First-principles data

Calculations on Sc3YO6 in Ia-3 with PBE0 yield a magnetic moment per atom of 0.0 μB/atom.
Calculations on 1T-niobium(IV) telluride with vdW-DF3-opt2 yield a magnetic moment per atom of 0.0 μB/atom.
Calculations on trigonal trimagnesium diarsenide with HSE yield a magnetic moment per atom of 0.0 μB/atom.
Calculations on Ag2SiSe3 in P21/c with r²SCAN yield a magnetic moment per atom of 0.0 μB/atom.